DFT results

We ran r2SCAN meta-GGA on the (010) facet of Sc2Rh2Ga3 (No. 12) (top layer Sc2Rh2Ga3, then Sc2Rh2Ga3) and found that its direction-averaged surface stress (tensile positive) is 2.2 N/m. When the (011) facet of RbTiBr3 (No. 2) (top layer RbBr, then 2 Br) is calculated with r2SCAN+U+rVV10, the direction-averaged surface stress (tensile positive) is 0.1 N/m.